DFT results

r²SCAN+rVV10 gives tetragonal AlInP2(100) [zincblende (110)] on top of tetragonal Ba4As2O(001) a work of separation (WoS) of 0.856 J/m^2, a closest atomic contact across the interface of 2.56 Å and an interface dipole potential of 1.95 eV.

r²SCAN+rVV10 gives I-42d CuInSe2(101) on P63/mmc MoSe2(0001) a work of separation (WoS) of 0.226 J/m^2, a closest atomic contact across the interface of 2.49 Å and an interface dipole potential of 0.230 eV.